{"formula": "Br₄Ce₃EuO₄", "sg": "P4mm", "xc": "r2SCAN+rVV10", "mean Bader charge (Ce) [e]": 2.13, "mean Bader charge (Eu) [e]": 1.81, "mean Bader charge (O) [e]": -1.31, "mean Bader charge (Br) [e]": -0.74}
{"formula": "PbRb₂S₂", "sg": "P2₁/c", "xc": "r2SCAN+rVV10", "mean Bader charge (Rb) [e]": 0.79, "mean Bader charge (Pb) [e]": 0.79, "mean Bader charge (S) [e]": -1.19}
{"formula": "Ag₇InSr₂", "sg": "P4̄m2", "xc": "r2SCAN", "mean Bader charge (Sr) [e]": 1.42, "mean Bader charge (Ag) [e]": -0.43, "mean Bader charge (In) [e]": 0.17}
{"formula": "As₄Li₅Si₂", "sg": "C2/m", "xc": "r2SCAN", "mean Bader charge (Li) [e]": 0.88, "mean Bader charge (Si) [e]": 0.99, "mean Bader charge (As) [e]": -1.59}
{"formula": "RbNa3Tl2I6", "sg": "C2/m", "xc": "r2SCAN+rVV10", "mean Bader charge (Rb) [e]": 0.81, "mean Bader charge (Na) [e]": 0.87, "mean Bader charge (Tl) [e]": 0.59, "mean Bader charge (I) [e]": -0.77}
{"formula": "Ba2InBi4", "sg": "I4/mmm", "xc": "r2SCAN+rVV10", "mean Bader charge (Ba) [e]": 1.21, "mean Bader charge (In) [e]": -0.03, "mean Bader charge (Bi) [e]": -0.60}
{"formula": "TiS", "sg": "P63/mmc", "xc": "r2SCAN", "mean Bader charge (Ti) [e]": 1.47, "mean Bader charge (S) [e]": -1.47}
{"formula": "Cl₄NaRbSr", "sg": "P2₁/m", "xc": "r2SCAN+rVV10", "mean Bader charge (Rb) [e]": 0.87, "mean Bader charge (Na) [e]": 0.87, "mean Bader charge (Sr) [e]": 1.63, "mean Bader charge (Cl) [e]": -0.84}
{"formula": "Ag5PdTe6", "sg": "C2/m", "xc": "r2SCAN+rVV10", "mean Bader charge (Ag) [e]": 0.18, "mean Bader charge (Pd) [e]": -0.08, "mean Bader charge (Te) [e]": -0.14}
{"formula": "Sc2Ni3", "sg": "Immm", "xc": "r2SCAN", "mean Bader charge (Sc) [e]": 1.52, "mean Bader charge (Ni) [e]": -1.01}
{"formula": "CsHg₂Se₄Tl", "sg": "I222", "xc": "r2SCAN+rVV10", "mean Bader charge (Cs) [e]": 0.80, "mean Bader charge (Tl) [e]": 0.75, "mean Bader charge (Hg) [e]": 0.35, "mean Bader charge (Se) [e]": -0.56}
{"formula": "Cr₂MgPt₉", "sg": "P4/mmm", "xc": "r2SCAN", "mean Bader charge (Mg) [e]": 1.66, "mean Bader charge (Cr) [e]": 1.19, "mean Bader charge (Pt) [e]": -0.45}
{"formula": "MgNiO3", "sg": "Pnma", "xc": "r2SCAN+U", "mean Bader charge (Mg) [e]": 1.77, "mean Bader charge (Ni) [e]": 1.54, "mean Bader charge (O) [e]": -1.10}
{"formula": "Al₂Ca₃P₄", "sg": "Pnnm", "xc": "r2SCAN", "mean Bader charge (Ca) [e]": 1.45, "mean Bader charge (Al) [e]": 2.13, "mean Bader charge (P) [e]": -2.15}
{"formula": "La₂Mn₂O₇Sr", "sg": "I4/mmm", "xc": "r2SCAN+U", "mean Bader charge (Sr) [e]": 1.64, "mean Bader charge (La) [e]": 2.10, "mean Bader charge (Mn) [e]": 1.78, "mean Bader charge (O) [e]": -1.34}
{"formula": "Au₉Mg₂Zn", "sg": "P4/mmm", "xc": "r2SCAN", "mean Bader charge (Mg) [e]": 1.65, "mean Bader charge (Au) [e]": -0.44, "mean Bader charge (Zn) [e]": 0.68}